First-principles data

r2SCAN gives MgCd2ZnSe4 (I-4) a V/N of 26.5 Å^3/atom.

HSE06 gives KAg11V12F72 (C2/m) a theoretical energy gap of 2.26 eV.